Simulation summary

cubic RbI(110)/TiO₂(110) (P4₂/mnm) by r²SCAN+rVV10 → work of separation W_sep 0.300 J m⁻², d_min (film–substrate) 2.73 angstrom, interface dipole barrier -0.376 eV
hexagonal perovskite Ba₅Nb₄O₁₅(0001)/monoclinic NiPS₃(001) interface by r²SCAN+rVV10 with HSE06 band edges → valence-band offset (Ba₅Nb₄O₁₅ minus NiPS₃) 0.577 eV, conduction-band offset (Ba₅Nb₄O₁₅ minus NiPS₃) 1.68 eV